First-principles data

Q: What does GGA-PBEsol give for the (110) face of B2 CuZn (6.2 Å thick film)?
A: The surface energy per unit area is 1.41 J m⁻².